Calculated properties

Compound, System, Functional, Remark, Defect formation energy at the valence band maximum (q = 0) [eV], Defect formation energy at the valence band maximum (q = -1) [eV]
heidornite (Na2Ca3B5O8(SO4)2(OH)2Cl), "Be_B defect, Wyckoff 4e, fractional coordinates (0, 0.81, 0.25), defect formation energy minimized over allowed chemical potentials", r²SCAN with HSE06 band edges, further charges may be stable, 1.22, 3.79